RPBE ΔSCF on r2SCAN+rVV10 geometries gives a surface Ru atom (bonded to H, 6 Al and 4 Ru; level with the adsorbate-free surface's top heavy atom) beside reacted dicobalt hexacarbonyl tert-butylacetylene (split into C10H9Co2O4 (on Al and Ru), 2 × CO (on Ru) and H (on Ru)) on clean (110)-oriented RuAl surface (adsorbate coverage of 1.00 per nm²) (remark: its lab check passed, but had no case like this; other products may be lower) a Ru 3d5/2 binding energy shift relative to the substrate peak of -0.10 eV. scalar-relativistic MP2 predicts that an isolated Na⁰–Cd⁰ atom pair (lowest-energy state found, zero impact parameter, as a function of c.m. collision energy) (remark: not checked against measurements) has a minimum approach distance at an energy of 1000 eV of 0.506 Å and a minimum approach distance at an energy of 3000 eV of 0.3355 Å. r2SCAN+rVV10 gives the reaction [C6H13S]* + MoCl5 → Cl* + [C6H13S]MoCl4 at a full inhibitor layer of hexanethiol (bound by HexSH + OH* → C6H13S* + H2O; 4.5 per nm²), less one molecule per cell, on amorphous Al2O3 with 7.2 OH per 100 Å² of surface (surface cell area 1.11 nm²) (remark: not checked against measurements; a higher saddle may lie on the way; from a constrained structure, not a true saddle; one patch of a glass that a learned potential made; the products lie above the transition state; the slab has a lower form; the top may be a constrained point on the way into the layer) a ΔE‡ relative to the separated reactants of -0.70 eV. DFT-r2SCAN gives CoSi2 (space group Fm-3m, no. 225) (fluorite structure, uniaxial tension along [210], all other stress components relaxed) (remark: past the first instability in r2SCAN) a true tensile stress σ at ε = 12.5% of 18.0 GPa, a true tensile stress σ at ε = 15% of 20.7 GPa, a true tensile stress σ at ε = 17.5% of 22.9 GPa, a true tensile stress σ at ε = 20% of 25.4 GPa, a true tensile stress σ at ε = 22.5% of 27.9 GPa and a true tensile stress σ at ε = 25% of 29.7 GPa. LDA on r2SCAN+rVV10 geometries predicts that an isolated slab with 10 metal-atom layers built from bulk ferroelectric Pca21 ZrO2 in the (111) orientation (polar along c, each face carrying 4 H2O per 46 Å² cell, with 1 H⁺ fewer on the positive face and 1 more on the negative face) (remark: not checked against measurements; some molecules are loosely bound and turn easily; sensitive to the arrangement of H) has a vacuum-level shift on going from the negatively to the positively polarised face of 0.99 eV. ωB97M-V//ωB97X-D3(BJ) predicts that gaseous Ni(OMe)2 (name: dimethoxonickel) (remark: a ground state's spin is unsure; spin-contaminated) has a positive-ion energy change on relaxing from the neutral's geometry of -0.21 eV. transition-state theory on HSE06-D3(BJ)//r2SCAN+rVV10 predicts that MoCl5 adsorbed on a full inhibitor layer of bis(dimethylamino)dimethylsilane (bound by SiMe2(NMe2)2 + H* → SiC4H12N* + C2H7N; 2.0 per nm²), less one molecule per cell, on amorphous TiO2 with 4.1 OH per 100 Å² of surface (surface cell area 1.46 nm²) (remark: not checked against measurements; one patch of a glass that a learned potential made; with estimated vibrations) has an Arrhenius activation energy for molecular desorption (400 °C) of 1.64 eV, a log10 of the first-order rate constant for molecular desorption in s⁻¹ at 250 °C of 1.9, a log10 of the first-order rate constant for molecular desorption in s⁻¹ at 400 °C of 5.5 and a log10 of the first-order rate constant for molecular desorption in s⁻¹ at 550 °C of 7.7. ωB97X-D3(BJ) predicts that the gas-phase abstraction MoOF4 + SiH3 → MoOF3 + SiH3F has a Mo–F bond distance (reacting bond, first reactant) of 1.84 Å, a MBO of the reacting Mo–F bond in reactant 1 of 0.90 and a Hirshfeld charge of Mo in the first reactant of 1.13 e. DFT-PBEsol gives epitaxial Ir strained to the in-plane lattice of Mg(0001) (remark: the same calculation in r2SCAN+rVV10 missed its lab check on wetting) a differential formation energy per atom of monolayer 1, unstrained bulk metal reference (wetting if negative) of 1.62 eV, an incremental formation energy per atom of layer 2 vs. unstrained bulk metal of 1.17 eV, an incremental formation energy per atom of layer 3 vs. unstrained bulk metal of 0.67 eV, a change in surface free energy from the first ML at 0 K, with the metal chemical potential set to the bulk metal of 2.97 J m⁻², a −E_ads per atom for the first monolayer, relative to free atoms (positive = bound) of 6.76 eV and an E_buried − E_overlayer per film atom, for the first monolayer under the top substrate layer of -1.48 eV. PBE0-D3(BJ)/SMD//B3LYP-D4 gives the oxidation of the Si–Ge bond in SiGe (modeled by the cluster Si(GeH3)(OH)2-GeH3) by H2O2 combined with HCl in aqueous solution (stepwise oxidation mechanism, with 3 additional explicit waters, etchant as a preformed complex at 1 M) (remark: this method missed its lab check) a Gibbs free energy of the reactant complex relative to the separated reactants at 25 °C of 4.7 kJ mol⁻¹, a ΔG_TS1 referenced to the separate reactants (Si–O bond making and H transfer, T = 25 °C) of 58.8 kJ mol⁻¹, a G(adduct intermediate) − G(separated reactants) at 25 °C of 51.8 kJ mol⁻¹, a G_rel of TS2 (Ge–O formation, Si–Ge and O–O scission, H-transfer, 25 °C, zero at isolated reactants) of 78.8 kJ mol⁻¹ and a product-complex free energy at 25 °C, referenced to the free reactants of -454.7 kJ mol⁻¹. rev-vdW-DF2//r2SCAN+rVV10 predicts that the reaction Zn(CH3)* + Cl* + CH4(g) → Zn(CH3)2* + HCl(g) at a top Zn atom (originally bonded to 4 Cl) on δ-phase ZnCl2(100) (1.82 nm² supercell) (remark: not checked against measurements; a state may be metastable) has a ΔE of ligand uptake of 2.09 eV. DFT-r2SCAN gives an O atom (bonded to 3 Ga at 1.83 to 1.89 Å) in amorphous Ga-Zn-O with Ga:Zn = 5:1 (no defects, quench #1) (remark: such values missed their lab check; a learned potential made the glass) an electric quadrupole coupling constant C_Q of the O-17 nucleus of 4.71 MHz and an asymmetry parameter of the nuclear quadrupole interaction of 0.67. harmonic transition-state theory on r2SCAN+rVV10//rev-vdW-DF2 predicts that SiHF* → SiH* + F* on the Si-terminated tetragonal WSi2(112) surface (remark: the same calculation in rev-vdW-DF2 missed its lab check on barriers; the surface itself rearranges) has a log10 k_fwd (s⁻¹) at 200 °C of 6.1, a log10 k_fwd (s⁻¹) at 300 °C of 7.2, a log10 k_fwd (s⁻¹) at 400 °C of 8.0 and a log10 of the site-normalized backward rate constant in s⁻¹ at unit coverages, 300 °C of 3.7. PBE0-D3(BJ)//ωB97X-D3(BJ) predicts that gaseous LaCl3 (name: lanthanum trichloride) (remark: not checked against measurements) has an adiabatic ionisation energy of 9.94 eV, an electron affinity (vertical) of 1.41 eV, an adiabatic electron affinity (EA_a) of 1.46 eV and a first VDE of the corresponding monoanion of 1.62 eV. DFT-PBEsol predicts that LuAu2In (space group Fm-3m, no. 225) (r2SCAN-relaxed structure) has an average carrier speed at the Fermi level of 9.81 ×10⁵ m/s. HSE06 on r2SCAN geometries gives an O atom (bonded to 3 Zn; to 1 In and 3 Zn without the defect; 2.88 Å from the defect) at interstitial H (charge -1; as a hydroxyl; nearest metals In at 2.3 Å, Zn at 2.4 Å, Zn at 2.5 Å, Zn at 2.5 Å and Zn at 2.6 Å) in amorphous In-Zn-O with In:Zn = 1:5 (remark: such values missed their lab check; a learned potential made the glass; metals trap two of the electrons, and in HSE06 such forms are almost never as stable as charge +1) an electric quadrupole coupling constant C_Q of the O-17 nucleus of 3.04 MHz.